First-principles data

TASK gives C on Si's site with added F near the interface of nitrided SiO2 on the polar faces of 4H-SiC (0.7 Å into the 4H-SiC from interface 1, the Si face, (0001), of 4H-SiC against nitrided SiO2) (remark: one site in one model; one charge is only metastable; the same calculation in HSE06 missed its lab check) a defect level (+3/+1) above EV of 4H-SiC of -0.84 eV and a defect level (+2/+1) above EV of 4H-SiC of -2.88 eV.